DFT results

## an O vacancy in amorphous InGaZnO4 of low density (5.24 g/cm³), mean over 7 sites with 2 Ga + 1 Zn around the O site
hybrid DFT (HSE06) results
remark: a learned potential made the glass; probably too shallow; leaves out levels buried in the valence band
filled Kohn-Sham defect level relative to the conduction band minimum, charge 0: -1.81 eV